Calculated properties

| Compound | Symmetry | Case | Theory | Remark | Result |
|---|---|---|---|---|---|
| Ti(CH3)Cl3 adsorbed on silicon-terminated C54-TiSi2(111) after deposition of 8.8 at./nm² of silicon | - | 1.36 nm² surface supercell | rev-vdW-DF2 | - | nearest-neighbour Ti_ads–Si_surf distance 2.74 Å; Ti–C bond distance in the adsorbate 2.06 Å; longest C–H bond in the adsorbed species 1.11 Å; longest Ti–Cl bond in the adsorbed species 2.30 Å |
| Ti-site B in amorphous TiN | - | avg. over sites | PBEsol on r²SCAN geometries | not checked against measurements; a learned potential made the glass; some hops differ from the host atom's; only 2 sites gave a value; sites were chosen for an easy hop of the host's atom | impurity–vacancy binding energy with a neighboring V_Ti (positive values mean attraction) 0.32 eV; activation energy of the vacancy hop relative to that of Ti itself (difference in barriers minus vacancy binding) -0.38 eV |
| tungsten | Im-3m, No. 229 | atomic C_ads on the (110) face, stepped (5 4 -1) surface without reconstruction, 11.6 Å terraces, step edges parallel to [1-11], one C for every 8.2 Å of step, at the terrace center and 2-fold coordinated by terrace W | GGA-PBEsol | - | height relative to the unrelaxed terrace 1.29 Å; nearest C–W separation 1.94 Å |
| amorphous In-Ga-Zn-O (In:Ga:Zn = 1:4:1) | - | O atom (neighbours Ga at 1.83 Å (which has 4 O), Ga at 1.92 Å (5 O), In at 2.12 Å (6 O); 3.65 Å from the defect) at an O vacancy (charge 0; the missing O was bonded to 1 In and 2 Ga; nearest metals In at 1.2 Å, Ga at 1.6 Å, Ga at 3.2 Å, Ga at 3.3 Å and Ga at 3.4 Å) | HSE06 ΔSCF on r²SCAN geometries | not checked against measurements; a learned potential made the glass; includes a lasting rearrangement of the glass | O 1s chemical shift in binding energy, referenced to the average of all O sites in the defect-free film 0.16 eV |
| CuAl2 | I4/mcm | free-standing 0.99 nm thick (110) film, 9 atomic layers, both faces Al-terminated and cut 1.35 Å above the next Al layer, with 4.9 Cl atoms/nm² adsorbed in an ordered layer on the top face, 300 K, current along [1-1-1] | RPBE on rescaled r²SCAN geometries | not checked against measurements | ballistic conductance per unit width at E − E_F = -0.2 eV 7.20 G₀/nm; ballistic conductance per unit width at E − E_F = -0.1 eV 7.48 G₀/nm; ballistic conductance per unit width at E − E_F = +0.1 eV 6.59 G₀/nm; ballistic conductance per unit width at E − E_F = +0.2 eV 6.86 G₀/nm |
| amorphous In-Ga-Zn-O (In:Ga:Zn = 3:2:1) | - | Zn atom (bonded to 5 O and 1 H; to 5 O without the defect; 1.82 Å from the defect) at interstitial H (charge -1; as H on metal; nearest metals Zn at 1.7 Å, Zn at 1.8 Å, Ga at 3.1 Å, Zn at 3.1 Å and Ga at 3.2 Å) | LAK on r²SCAN geometries | such values missed their lab check; a learned potential made the glass; usually not the lowest form at this charge | ⁶⁷Zn quadrupole coupling C_Q (eQV_zz/h) 5.3 MHz |
| reaction of HCl with ScCl2(H2O)–NHSc(OH)2(H2O) (model compound for ScN) that cleaves the Sc–N linkage in aqueous solution | - | 3 extra explicit H2O, [preassociated etchant] = 1 M, via initial coordination of the entering group to the metal | ωB97M-V/C-PCM//B3LYP-D4 | this method missed its lab check; the change with temperature is unreliable; the metal has fewer neighbors than in many solids, so may react far more easily than its film; the metal may hold too few waters; ωB97M-V's barriers on metals are below measured ones; forms with a further bridge, which can be much lower, were left out | lg(k/s⁻¹) per bond from Eyring theory at 80 °C and c(preassociated etchant) = 1 mol/L 0.3 |
| Ge(111), with one H on each top Ge atom | - | etch step (*Ge)SiCl3 + HF(g) + H2O(g) → *GeH + H2O(g) + SiCl3F(g) (HF breaking the last Si-Ge back bond, with H2O as the proton's relay), 1.25 nm² cell | rev-vdW-DF2//r²SCAN+rVV10 | not checked against measurements | energy of co-adsorption of both molecules prior to reaction (exothermic negative) -0.76 eV; ΔE_rxn with reactants and products at infinite separation -0.65 eV; E(adsorbed products) − E(separated reactants) -1.05 eV; total desorption energy of the two gaseous products 0.40 eV |
| the aqueous cleavage of the Ge-O bond of Ge(OH)3-OGe(OH)3 (a cluster model of GeO2) by H3PO4 | - | 4 further explicit waters, etchant at 1 mol/L, associative path | ωB97M-V/SMD//B3LYP-D4 | this method missed its lab check | Gibbs free energy of the product complex relative to the separated reactants at 25 °C 16.6 kJ/mol |
| hydroxylated β-Ga2O3(010) surface (5.8 terminal OH nm⁻², 5.8 bridging OH nm⁻²) | - | reaction O-SnBr3* + H2O → O-SnBr2(OH)* + HBr (co-reactant's ligand exchange; following O-H* + SnBr4 → O-SnBr3* + HBr; the grafted Sn is bonded to one O and two OH of the surface), surface cell area 1.37 nm² | HSE06-D3(BJ)//r²SCAN+rVV10 | r2SCAN+rVV10 missed its lab check on barriers; a higher saddle may lie on the way; a lower path may exist; the barrier may be largely the molecule's release from another site; the products lie above the transition state; the saddle covers only part of the step | forward reaction barrier from the adsorbed state 1.18 eV; saddle-point energy relative to the separated reactants 0.34 eV; overall reaction barrier, maximum energy rise from any state to a subsequent state, including product desorption 1.68 eV |
| amorphous In-Ga oxide (In:Ga = 1:2) | - | In atom (bonded to 6 O; 2.95 Å from the defect) at interstitial H (charge -1; as H on metal; nearest metals Ga at 1.6 Å, In at 2.1 Å, Ga at 2.8 Å, Ga at 2.8 Å and Ga at 2.8 Å) | r2SCAN meta-GGA | not checked against measurements; a learned potential made the glass; usually not the lowest form at this charge; without the cell's charged background, about 0.2 eV higher per unit of positive charge; with the core hole its sign may differ | In 1s binding energy shift without final-state effects, relative to the In average in the defect-free film 0.45 eV; initial-state contribution to the In 1s binding energy shift, referenced to the same atom with no defect present -0.08 eV |
| Al on Ga's site with added H near the interface of amorphous Al2O3 on β-Ga2O3(-201) | - | 2.3 Å on the β-Ga2O3 side of interface 1 | r2SCAN meta-GGA | one site in one model; its depth differs with its charge; this method missed its lab check | r(O-H) at charge +1 1.050 Å; oxygen–hydrogen harmonic stretching wavenumber, charge state +1 2185 cm-1; anharmonic ν̃(O–H) stretch, charge state +1 1513 cm-1; harmonic O–deuterium stretch wavenumber, q = +1 1591 cm-1; anharmonic stretch wavenumber of the O-D bond, charge +1 1186 cm-1 |
| Li on Ru's site in amorphous Ru80P20 | - | mean over sites | PBEsol on r²SCAN geometries | the same calculation in r2SCAN missed its lab check; a learned potential made the glass; only 2 sites gave a value; sites were chosen for an easy hop of the host's atom | activation energy of the vacancy hop relative to that of Ru itself (difference in barriers minus vacancy binding) -0.98 eV |
| one Br atom on free-standing monolayer h-BN with a Stone-Wales defect | - | the relaxed defect's two sides differ, and one is called the upper, at the transition state for passing through | RPBE-D3(0) on r²SCAN+rVV10 geometries | bonds of the sheet break open; new bonds form within the sheet; the guest pulls one of the sheet's atoms from its place; the atom heals the defect | net spin magnetisation 1 μB |
| wurtzite gallium nitride | - | Ca dopant on a Ga site, charge 0, spin 1/2, about Cs symmetry, nucleus: Ga with 4 N at 1.93 to 1.95 Å, 3.38 Å from the atom with the most spin | HSE06 hybrid DFT | the isotropic part lacks core polarization | principal value of A(⁶⁹Ga) closest to zero -10.2 MHz; ⁶⁹Ga principal hyperfine coupling constant (second largest in magnitude) -11.6 MHz; largest-magnitude principal value of the ⁶⁹Ga hyperfine tensor -12.0 MHz |
| antipolar orthorhombic (Pbca) ZrO2 with La on 12.5% of the cation sites and compensating vacancies on 3.12% of the O sites | - | clamped to the polar phase's (001) plane at -2% biaxial strain, in its own lowest orientation, one quasi-random Zr28La4O62 cell | GGA-PBEsol | not checked against measurements | short lattice constant of the pseudocubic cell 5.025 Å; second-longest pseudocubic lattice parameter 5.152 Å; long-axis lattice parameter of the pseudocubic cell 5.307 Å |
| tantalum | Im-3m, No. 229 | Zn randomly substituted for Ta, N_defects/N_sites = 3.0/100, static ions, directional average | PBEsol + Kubo-Greenwood | - | residual resistivity ρ_0 15.4 uOhm cm; ratio of residual resistivity ρ_0 to defect content 5.1 μΩ cm per % of sites |
| orthorhombic Hf0.5Zr0.5O2(100) on amorphous SiO2 | - | O atom (bonded to 2 Si at 1.62 Å with an angle of 116°; 3.7 Å from the defect's centre; 1.7 Å into the amorphous SiO2 from the interface) at an O vacancy (charge +2; 0.6 Å into the amorphous SiO2 from the interface) in a stack | HSE06 ΔSCF | atoms' shifts narrowly missed their lab check; one small model of the interface; the alloy is an ordered stand-in; includes a wider rearrangement of the stack; atoms move off their sites; includes this model's interface dipole | O 1s core-level shift vs. the average line in pristine orthorhombic Hf0.5Zr0.5O2 2.09 eV |
| scandium trialuminide | Pm-3m, No. 221 | one Br atom captured by the Sc monovacancy, nearest neighbors of Br: 12 Al | r2SCAN meta-GGA | - | nearest Br–Al separation 2.88 Å; off-center displacement of Br from the vacancy at the nearest ideal Sc site 0.00 Å |
| reaction Ti(HN(CH3)2)(N(CH3)2)2Cp(NH)* → Ti(N(CH3)2)2Cp(NH)* + HN(CH3)2* on N/Ti-terminated TiN(100) | - | - | r²SCAN+rVV10//rev-vdW-DF2 | the same calculation in rev-vdW-DF2 missed its lab check; only an estimate, as no saddle converged | activation energy from the adsorbed reactant 0.30 eV |
| initially clean cubic TaN(100) after adsorption of 1.3 H atoms per nm² | - | surface unit cell of 0.77 nm² | r²SCAN+rVV10 | the starting surface has a lower form | number of cleaved back bonds in the supercell 0 |
| reaction Hf(MeCp)2(NH)* → Hf(MeCp)2* + NH* on Hf/N-terminated HfN(100) | - | - | harmonic transition-state theory on RPBE//rev-vdW-DF2 | the barrier may be far too high, as the path may not begin at the reactant's lowest pose | log10(k_rev/s⁻¹) at 300 °C, per site at unit coverages 5.2 |
| monoclinic hafnium oxide | P2_1/c, No. 14 | Nb dopant on a Hf site adjacent to a Si dopant on a Hf site, charge +1, atom: Nb with 7 O at 1.94 to 2.25 Å, part of the defect | r²SCAN ΔSCF | such values missed their lab check, which had only other elements | Nb 3d BE shift referenced to the niobium-on-hafnium defect with charge +1 -0.35 eV; initial-state contribution to the Nb 3d core-level shift relative to substitutional Nb on the Hf site in charge state +1 -0.38 eV; final-state screening term in ΔE_B(Nb 3d) relative to Nb_Hf(q = +1) 0.03 eV |
| shorted capacitor of polar (Pca21) Hf0.5Zr0.5O2 (001) on Ti-ended TiN(111) and under Ta-ended TaN(111) | - | 8 cation planes thick, ordered alloy, rock-salt TiN and rock-salt TaN strained to fit the film, abrupt single-domain model, polarization counted from cubic fluorite | TASK on r²SCAN+rVV10 geometries | not checked against measurements; an electrode reconstructed; such voltages were far off in lab checks, mostly with the wrong sign | built-in potential at zero displacement field (top minus bottom electron barrier) 0.84 V |
| GaAl7N8 | Cm, No. 8 | Re dopant on an Al site, ordered compound, not a random alloy, Wyckoff site 4b, 4 × N at d_avg = 1.89 Å | DD-RSH-CAM | - | nearest-neighbour Re–N distance, charge state +1 1.90 Å; Re dopant offset from the lattice site at q = +1 0.24 Å; nearest-neighbour Re–N distance, charge state 0 1.98 Å; Re dopant offset from the lattice site at q = 0 0.36 Å; nearest-neighbour Re–N distance, charge state -1 2.11 Å; Re dopant offset from the lattice site at q = -1 0.13 Å |
| subsurface interstitial N under the Cu(110) surface | - | 1.8 N atoms/nm², most stable site 2.15 to 4.3 Å deep | rev-vdW-DF2 | - | maximum host-atom displacement 0.18 Å; deformation energy E_def of the host lattice 0.45 eV |
| amorphous In-Ga-Zn oxide (In:Ga:Zn = 2:1:2) | - | O atom (bonded to 1 Ga and 3 Zn at 1.86 to 2.02 Å), defect-free, quenched sample 6 | r2SCAN meta-GGA | such values missed their lab check; a learned potential made the glass | ¹⁷O quadrupolar coupling constant C_Q 1.33 MHz; η (EFG) 0.41 |
| α-cristobalite SiO2(101) with 4.9 single silanols per nm² | - | gain peak (mostly the C-C stretch of CH3 bonded to C; the higher in wavenumber of 2 such) in the infrared difference spectrum (after less before, reacting groups only, field normal to the surface, 20 cm-1 line width) of the step O-H* + Hf(NEtMe)4 → O-Hf(NEtMe)3* + HNEtMe, 1.6 nm² cell | r²SCAN+rVV10 | such values missed their lab check in r2SCAN+rVV10; the product may have lower forms | harmonic frequency ω 1071 cm-1 |
| rutile tin dioxide | - | Ru dopant on a Sn site, charge +1, spin 3/2, about D2h symmetry | HSE06 hybrid DFT | - | total net spin on oxygen atoms 0.79 electrons; total net spin on ruthenium atoms 2.17 electrons; total net spin on tin atoms 0.04 electrons |
| gas-phase dissociative ionization e⁻ + La(SMe)3 → La(SMe)2 + SMe⁺ (rearranged) + 2 e⁻ | - | - | CCSD(T)//ωB97X-D3(BJ) | not checked against measurements | thermochemical reaction threshold ΔE(0 K) 11.71 eV |
| gaseous CS | - | name: carbon monosulfide | binary-encounter-Bethe (BEB) theory on G0W0 levels//ωB97X-D3(BJ) | not checked against measurements | total ionisation cross section σ_ion for 12 eV electrons 0.0268 Å²; total ionisation cross section σ_ion for 15 eV electrons 0.652 Å²; total ionisation cross section σ_ion for 20 eV electrons 1.89 Å²; total ionisation cross section σ_ion for 30 eV electrons 3.58 Å²; total ionisation cross section σ_ion for 50 eV electrons 4.86 Å²; total ionisation cross section σ_ion for 70 eV electrons 5.07 Å² |
| MgZn7Se8 | F-43m | interstitial Mo, an ordered alloy | r2SCAN meta-GGA | - | nearest-neighbour Mo–Se distance, charge state +3 2.71 Å; nearest-neighbour Mo–Zn distance, charge state +2 2.62 Å; nearest-neighbour Mo–Zn distance, charge state +1 2.59 Å; nearest-neighbour Mo–Zn distance, charge state 0 2.57 Å |